Calculated properties

| Compound | Symmetry | Functional | Remark | Bulk modulus B [GPa] |
|---|---|---|---|---|
| Co2In3 | No. 164 | r2SCAN | doubtful | 96 |